Computed values

HSE06 predicts that BiIrCa₂O₆ (No. 148) (remark: doubtful: the run may have ended in a false, metastable or unconverged electronic or spin state) has a K0 of 133 GPa.